Mo (Im-3m), atomic H adsorbate on the (110)-oriented surface, unreconstructed, with the step along [1-11], on the vicinal (5 4 -1) surface with terraces 11.5 Å wide, one H per 8.1 Å of step
functional: RPBE on rescaled PBEsol geometries
remark: not checked against measurements
step-edge binding energy E_b (most favourable terrace site to most favourable step site, positive for attraction to the step): 0.10 eV
shift in step-edge energy per unit length for terrace-to-step transfer of hydrogen: -12 meV/Å
log₁₀(θ_step/θ_terrace) for the most favorable step and terrace sites in the dilute Boltzmann limit at 25 °C: 1.6
log₁₀(θ_step/θ_terrace) for the most favorable step and terrace sites in the dilute Boltzmann limit at 200 °C: 1.0
log₁₀(θ_step/θ_terrace) for the most favorable step and terrace sites in the dilute Boltzmann limit at 400 °C: 0.7

Ru (P63/mmc), foreign Au atom on the (0001) crystal face, unreconstructed, with the A step (close-packed, with a square microfacet), on the vicinal (01-19) surface with terraces 10.5 Å wide on average, between A and B steps in turn, one Au per 8.1 Å of step
functional: r2SCAN+rVV10 on rescaled PBEsol geometries
remark: not checked against measurements
step-edge binding energy E_b (most favourable terrace site to most favourable step site, positive for attraction to the step): 0.30 eV
shift in step-edge energy per unit length for terrace-to-step transfer of gold: -37 meV/Å
log₁₀(θ_step/θ_terrace) for the most favorable step and terrace sites in the dilute Boltzmann limit at 25 °C: 5.1
log₁₀(θ_step/θ_terrace) for the most favorable step and terrace sites in the dilute Boltzmann limit at 200 °C: 3.2
log₁₀(θ_step/θ_terrace) for the most favorable step and terrace sites in the dilute Boltzmann limit at 400 °C: 2.2

Cu (Fm-3m), foreign Ag atom on the (111) crystal face, unreconstructed, with the A step (close-packed, with a square microfacet), on the vicinal (557) surface with terraces 12.4 Å wide, one Ag per 7.6 Å of step
functional: DFT-PBEsol
remark: not checked against measurements
step-edge binding energy E_b (most favourable terrace site to most favourable step site, positive for attraction to the step): 0.17 eV
shift in step-edge energy per unit length for terrace-to-step transfer of silver: -22 meV/Å
log₁₀(θ_step/θ_terrace) for the most favorable step and terrace sites in the dilute Boltzmann limit at 25 °C: 2.8
log₁₀(θ_step/θ_terrace) for the most favorable step and terrace sites in the dilute Boltzmann limit at 200 °C: 1.8
log₁₀(θ_step/θ_terrace) for the most favorable step and terrace sites in the dilute Boltzmann limit at 400 °C: 1.3